At the DFT-PBEsol level, wurtzite-type AlN with Sc substituting 50% of the cations in c-axis-oriented columns (σ = 0, Al24Sc24N48 supercell) (remark: the same calculation in r2SCAN+rVV10 missed its lab check) shows a basal-plane high-frequency permittivity ε_∞,11, 3 ∥ c of 5.93 and an ε∞ (E ∥ c) of 6.43.
According to DFT-r2SCAN, an O atom (bonded to 1 Ga and 3 Zn; 3.79 Å from the defect) at interstitial H (charge -1; as a hydroxyl; nearest metals Zn at 2.4 Å, Zn at 2.4 Å, In at 2.6 Å, Zn at 2.7 Å and Zn at 2.7 Å) in a-InGaZnO (In:Ga:Zn = 1:3:6) (remark: not checked against measurements; a learned potential made the glass; metals trap two of the electrons, and in HSE06 such forms are almost never as stable as charge +1; without the cell's charged background, about 0.2 eV higher per unit of positive charge; with the core hole its sign may differ) has an O 1s binding energy shift in the initial-state approximation, relative to the O mean in the pristine film of 0.49 eV and an O 1s binding energy shift without final-state effects, relative to the same atom in the absence of the defect of 0.40 eV.
At the r²SCAN+rVV10 level, a free-standing HfO2 slab (parent phase: tetragonal P42/nmc, orientation: (001), cation layers: 2) (orientation given for a 3.6 × 3.6 × 5.2 Å bulk cell, each surface carrying 2 adsorbed H2O per 25 Å²) (remark: not checked against measurements; the film left that phase as it relaxed, and what it became depends on the search) shows a mean metal–ligand bond distance ⟨d⟩ in metal layer 1 numbered from the surface and averaged over the two faces of 2.164 Å.
At the DFT-PBEsol level, diffusion of Mo-site In via Mo vacancies in bcc Mo (path: the lowest for long-range travel) shows a migration barrier of 1.56 eV.
At the spin-polarized r²SCAN+rVV10 on geometries relaxed without spin level, (001)-oriented polar orthorhombic Hf0.5Zr0.5O2 (space group Pca2_1) between short-circuited tantalum-terminated TaC(111) electrodes (d = 8 cation planes, ordered cation sublattice, B1-phase TaC strained to be commensurate with the film, one domain, abrupt junctions, P referred to the cubic fluorite parent phase) (remark: the same calculation in HSE06 missed its lab check) shows an electron Schottky barrier height with polarization pointing away from the interface of 1.07 eV, a conduction-band offset from the electrode Fermi level (P toward the interface) of 1.67 eV, a p-type Schottky barrier with polarisation pointing away from the interface of 3.56 eV and a p-type SBH (polarization into the interface) of 2.96 eV.
According to transition-state theory on PBE0-D3(BJ), the gas-phase reaction BiH2(nPr) → BiH + C3H8 (remark: not checked against measurements; the products need a change of spin) has a log10 of the high-pressure-limit unimolecular rate constant k∞ in s⁻¹ at 200 °C of -2.4, a log10 of the high-pressure-limit unimolecular rate constant k∞ in s⁻¹ at 300 °C of 0.4 and a log10 of the high-pressure-limit unimolecular rate constant k∞ in s⁻¹ at 400 °C of 2.4.
According to rev-vdW-DF2, a single Mn adatom on θ-TaN(0001), with a full layer of NH in the places of the next N (remark: an idealized termination) has an adatom–N bond length (shortest) at the most stable site of 1.97 Å, a height h at the preferred adsorption site, above the top atom of the clean surface of 0.03 Å, a Bader charge in the most favourable adsorption site of 0.93 e and an absolute value of the Hirshfeld-projected spin moment on the adatom, most stable site of 4.05 μ_B.
At the DFT-PBEsol level, LiPdAl2 in Fm-3m (crystal structure from r2SCAN) shows a ρλ at constant λ of 10.7 ×10⁻¹⁶ Ω m².
According to B2GP-PLYP-D3(BJ)//ωB97X-D3(BJ), the gas-phase ion-pair formation e⁻ + RhCp(NCMe) → Rh(NCMe)⁺ (rearranged) + Cp⁻ + e⁻ (NCMe: acetonitrile) (remark: not checked against measurements) has a thermochemical threshold at 0 K of 7.57 eV.
At the HSE06+rVV10 on r²SCAN+rVV10 geometries level, single Ru atom on suspended h-BN monolayer containing one Stone-Wales (5-7-7-5) defect (deposited from above, final relaxed position, 72 atoms in the periodic sheet) (remark: the atom heals the defect) shows a highest occupied level relative to vacuum on the atom side of -4.75 eV and an ε_LUMO relative to E_vac on the atom's side of -2.45 eV.
At the optB88-vdW//rev-vdW-DF2 level, the conversion of RuF5* + SiH3* to RuF4* + SiH3F* on the Ru/Si-terminated (110) slab of RuSi in its CsCl-type phase (remark: this method puts whole depositions too far uphill) shows a ΔE_rxn (species adsorbed separately) of -1.22 eV.
According to DFT-r2SCAN, interstitially incorporated H close to where the SiO2 film meets the Si(001) substrate in model 3 (5.6 Å into the amorphous SiO2 from interface 1, bonded to 1 O at charge +1, bonded to 1 Si at charge -1, Fermi level at the VBM of Si, against H2 molecules) (remark: one site in one model; a lower state of another sort isn't counted; not checked against measurements) has an E_form(q = 0) of 2.38 eV.
At the DFT-r2SCAN level, an O atom (bonded to 2 In and 2 Ga; 3.09 Å from the defect) at an O vacancy holding one H (charge +1; as H on metal; the missing O was bonded to 3 In and 1 Zn; nearest metals In at 2.1 Å, In at 2.3 Å, In at 2.4 Å, Zn at 2.4 Å and Zn at 3.0 Å) in am-InGaZnO4 (remark: not checked against measurements; a learned potential made the glass; without the cell's charged background, about 0.2 eV higher per unit of positive charge; with the core hole its sign may differ) shows an O 1s binding energy shift in the initial-state approximation, relative to the O mean in the pristine film of 0.20 eV and an O 1s binding energy shift without final-state effects, relative to the same atom in the absence of the defect of 0.08 eV.
According to rev-vdW-DF2, an ordered monolayer of the alkyne C8H6 (Si-H* + R-C≡CH → Si-CH=CHR*, R = phenyl) on Si(111), with one H on each top Si atom (3.91 molecules per nm², 2 per cell) has a number of adsorbate–surface bonds averaged over the molecules of 1 per molecule and a mean bond length between adsorbate C and surface Si of 1.87 Å.
According to one-shot HSE06 on r²SCAN+rVV10 orbitals and geometries, a self-standing CeO2(111) film of 5 cationic layers derived from the bulk Fm-3m fluorite structure (1 O per face in a 51 Å² surface unit cell, each replaced with 2 F) (remark: not checked against measurements; the k-mesh can miss a band edge) has an ionization energy averaged over both surfaces of 8.27 eV.
At the CCSD(T)//ωB97X-D3(BJ) level, gaseous CClBr3 (name: tribromochloromethane) (remark: not checked against measurements) shows a vertical electron affinity of 0.51 eV and an electron affinity (adiabatic) of 1.46 eV.
At the PBE0-D3(BJ)//ωB97X-D3(BJ) level, the gas-phase dissociative electron attachment e⁻ + HfCl(NH2)2 → HfCl(NH2) + NH2⁻ (remark: not checked against measurements; the spin-orbit correction may lower a closed shell slightly too much) shows a thermochemical threshold at 0 K of 3.94 eV.
At the harmonic transition-state theory on optB88-vdW//rev-vdW-DF2 level, Cl atom transfer from adsorbed AlH3Cl to the Al-terminated Al3Ti(110) surface, leaving AlH3* (remark: the same calculation in rev-vdW-DF2 missed its lab check on barriers) shows a log10 k_fwd (s⁻¹) at 200 °C of 9.2, a log10 k_fwd (s⁻¹) at 300 °C of 9.9, a log10 k_fwd (s⁻¹) at 400 °C of 10.3 and a common logarithm of the rate constant of the back reaction in s⁻¹ per site, at 300 °C and unit coverages of 10.9.
According to DFT-r2SCAN, an In atom (with a share of the trapped electrons; neighbours O at 2.12, 2.25, 2.27 and 2.64 Å; nearest metal In at 3.19 Å; 2.48 Å from the defect) at interstitial H (charge -1; as a hydroxyl; nearest metals In at 2.5 Å, Zn at 2.6 Å, In at 2.7 Å, In at 2.7 Å and In at 3.0 Å) in a-InGaZnO (In:Ga:Zn = 4:1:1) (remark: such values missed their lab check, which had only other elements; a learned potential made the glass; it may ionize in a larger cell; metals trap two of the electrons, and in HSE06 such forms are almost never as stable as charge +1) has an indium-115 quadrupolar coupling C_Q of -325 MHz and an EFG asymmetry parameter η of 0.29.
At the rev-vdW-DF2 level, an ordered monolayer of the alcohol C18H38O (R-OH → RO* + H*, R = octadecyl, H* on a surface anion) on clean α-Al2O3(0001) surface (remark: this kind of calculation missed its lab check) shows a surface coverage that minimizes the energy per molecule (out of 2.56, 3.41 and 5.11) of 3.41 molecules/nm².
At the r²SCAN+rVV10 level, a Hf atom (in C2H6HfO2; bonded to 2 O, and to 3 O of the surface) of the adsorbed product of the step O-H* + O-Hf(OMe)3* → (O)2Hf(OMe)2* + MeOH (earlier: Hf(OMe)4 monomer binds at O-H and loses OMe as MeOH) on amorphous SiO2 with 4.1 OH per nm² (coverage 0.69 per nm²) (remark: one small patch, and a learned potential made the glass; the surface is metastable, as it has a lower form; the product may have lower forms) shows a shortest Hf-O bond distance of 1.89 Å, a longest Hf–O bond of 2.01 Å, a length of the shortest bond from hafnium to surface oxygen of 1.95 Å, a maximum Hf–O bond distance to the substrate of 2.40 Å and a height relative to the topmost heavy atom of the surface before adsorption of 0.5 Å.
At the transition-state theory on r²SCAN+rVV10 level, MoOF4 adsorbed on a full inhibitor layer of acetylacetone (enol) (bound by Hacac → C5H7O2* + ½ H2; 3.4 per nm²), less one molecule per cell, on clean (100)-oriented TiN surface (lateral cell area: 1.78 nm²) (remark: not checked against measurements; its electronic state is in doubt; with estimated vibrations) shows an Arrhenius activation energy of molecular desorption at 400 °C of 3.58 eV, a log10 of the prefactor of molecular desorption in s⁻¹ at 400 °C of 18.4, a lg(k_des/s⁻¹), molecular desorption, T = 250 °C of -16.1, a lg(k_des/s⁻¹), molecular desorption, T = 400 °C of -8.4 and a lg(k_des/s⁻¹), molecular desorption, T = 550 °C of -3.5.
At the ωB97X-D3(BJ) level, gaseous MoEtCl3 (name: trichloro(ethyl)molybdenum) shows a Mo–C distance (center to ligand) of 2.056 Å, a Mo–Cl distance (center to ligand) of 2.241 Å, a minimum bond angle θ(C–Mo–Cl) of 103 degrees, a maximum bond angle θ(C-Mo-Cl) of 105 degrees, a minimum bond angle θ(Cl–Mo–Cl) of 113 degrees and a θ_max(Cl–Mo–Cl) of 116 degrees.
According to DFT-HSE06, La on Si's site in a stack of amorphous SiO2 between Ru(0001) electrodes with 1.1 more O per nm² (2.8 Å from the electrode's outer plane at interface 1, at a site bonded to 4 O, 10.5×10¹³ per cm²) (remark: one site in one model; includes another atom's leaving its site; run without spin; a hybrid's energy for a metal is a doubtful reference; not checked against measurements) has a formation energy at the electrode's Fermi level (against double hcp La and Si) of -1.84 eV.
According to ωB97M-V/SMD//B3LYP-D4, H2O + SiH2(OH)(SiH3) → SiH2(OH)2 + SiH4 (in water) (1 molar in pure water, molecules treated as undissociated, explicit solvent omitted) (remark: checked against only a few measurements) has a change in Gibbs energy on reaction at 25 °C of -119.4 kJ mol⁻¹ and a reaction energy (electronic, no ZPE or thermal corrections) of -106.0 kJ mol⁻¹.
According to harmonic transition-state theory on rev-vdW-DF2, the reaction CH2C(C)CCHCHC* → CCHCHC* + CH2CC* on Ru(0001) (remark: this method missed its lab check on barriers) has a log10 k_fwd (s⁻¹) at 200 °C of 6.3, a log10 k_fwd (s⁻¹) at 300 °C of 7.6, a log10 k_fwd (s⁻¹) at 400 °C of 8.5 and a common logarithm of the rate constant of the back reaction in s⁻¹ per site, at 300 °C and unit coverages of 3.4.
According to PBE0-D3(BJ), the gas-phase reaction W(OiPr)6 + H2O → W(OH)(OiPr)5 + iPrOH (remark: not checked against measurements; the barrier from the reactants' complex may be much higher) has a one-step activation enthalpy at 298 K relative to the separated reactants of 86.0 kJ mol⁻¹ and an entropy of the transition state relative to the separated reactants at 298 K and 1 bar, single step of -173 J/(mol K).
According to r²SCAN+rVV10, polar orthorhombic Hf0.5Zr0.5O2 (space group 29) with cation-site Pb at 6.25% and compensating O vacancies on 3.12% of the O sublattice (at zero stress, single quasirandom Hf15Zr15Pb2O62 supercell without domain walls, tensor axes: 1 long axis, 3 along P (P = 0 in fluorite)) (remark: not checked against measurements) has a piezoelectric coefficient e33 of -1.36 C/m2, a piezoelectric coefficient e31 of -1.61 C/m2, a piezoelectric coefficient e32 of -1.79 C/m2, a piezoelectric coefficient e15 of -0.23 C/m2 and a piezoelectric coefficient e24 of 0.61 C/m2.
According to rev-vdW-DF2, Ta(CH3NCH2)(ads) on TaSi2(10-12) with Si termination (remark: this method missed its lab check) has a formation energy relative to Ta(s), CH4(g), NH3(g) and H2(g) of 1.34 eV.
At the DFT-HSE06 level, a Na_Si center in 4H-SiC (neutral defect at the silicon k site in 4H, 3 unpaired spins) (remark: from a small supercell, whose images affect the defect strongly) shows a Na–C interatomic distance (3 closest C neighbours) of 2.18 Å, a force constant k of the Na–C stretch (3 nearest C atoms) of 5.7 eV/Å², a d(Na–C) for the 4th nearest C atom of 2.21 Å and a Na–C stretching force constant for the 4th nearest C atom of 4.9 eV/Å².
At the ωB97M-V without VV10//ωB97X-D3(BJ) level, gaseous Y(EtCp)3 (name: tris(ethylcyclopentadienyl)yttrium) shows a μ_tot of 1.11 D.
According to PBE0-D3(BJ)//ωB97X-D3(BJ), the gas-phase ion-pair formation e⁻ + CH2(SiCl3)2 → SiCl3CH2⁺ (rearranged) + SiCl3⁻ + e⁻ (parent molecule: bis(trichlorosilyl)methane) (remark: not checked against measurements) has a thermochemical threshold at 0 K of 9.61 eV.